According to DFT-r2SCAN, NaRhTe2 (R3m) has a volume of 25.7 Å³/atom.
According to DFT-PBEsol, Hf2WPd (P4/mmm) has a density of states N(E) averaged over approximately EF ± 0.2 eV of 0.662 states/eV per atom, an average vF of 4.462 10⁵ m/s, a Hill shear modulus of 64.88 GPa, a Young's modulus (Voigt–Reuss–Hill average) of 173.2 GPa, a c11 of 255.9 GPa and a c12 of 152.3 GPa.
According to DFT-r2SCAN, BiMoN3 (No. 63) ((001) biaxial strain, ε∥ = -3%, ε⊥ = 0) (remark: without LO-TO splitting) has a top zone-centre optical mode of 903 cm^-1.
At the DFT-r2SCAN level, chalcopyrite copper gallium diselenide (No. 122) (at a pressure of 2 GPa) shows a minimum optical phonon frequency ω_min at the Γ point (imaginary modes negative) of 63.43 cm^-1, a mean phonon thermal conductivity κph at a temperature of 300 K of 10.47 W/(m K), a phonon thermal conductivity κph in the plane normal to c at 300 K of 10.15 W/(m K), a lattice thermal conductivity in the c direction at 300 K of 11.13 W/(m K) and an isotropic average of the lattice thermal conductivity tensor at 300 K in the absence of isotopic disorder of 10.59 W/(m K).